## NiPd (P4/mmm)
r2SCAN results
ΔHf: 0.03 eV atom⁻¹

## LiMnTiI6 (P312)
r²SCAN+U+rVV10 results
remark: the magnetic order is undecided
magnetic moment per atom: 0.67 μB per atom

## HgPt2Se3 (P-3m1)
HSE06+D3 results
magnetic moment per atom: 0.00 μB per atom

## Li3Zn4Fe3O10 (Pm)
r²SCAN+U results
ΔHf: -1.83 eV atom⁻¹